First-principles data

Within r²SCAN, a Ga atom (bonded to 4 O; 2.52 Å from the defect) at an O vacancy holding two H (charge 0; as two H on metals; the missing O was bonded to 3 Ga; nearest metals Ga at 1.7 Å, Ga at 1.9 Å, Ga at 2.3 Å, Ga at 3.3 Å and Ga at 3.4 Å) in a-Ga-Zn-O (cation ratio Ga:Zn = 5:1) (remark: such values missed their lab check; a learned potential made the glass) is found to have a gallium-71 quadrupolar coupling C_Q of -11.9 MHz and a quadrupolar asymmetry parameter η_Q of 0.88.

Within r²SCAN, a Ga atom (neighbours O at 1.81, 1.82 and 1.86 Å; H at 1.67 Å; nearest metal Ga at 3.12 Å; 1.67 Å from the defect) at an O vacancy holding two H (charge 0; as two H on metals; the missing O was bonded to 3 Ga; nearest metals Ga at 1.8 Å, Ga at 2.1 Å, Ga at 2.2 Å, Zn at 3.4 Å and Ga at 3.5 Å) in a-Ga-Zn-O (cation ratio Ga:Zn = 2:1) (remark: such values missed their lab check; a learned potential made the glass) is found to have a gallium-71 quadrupolar coupling C_Q of 20.6 MHz and a quadrupolar asymmetry parameter η_Q of 0.34.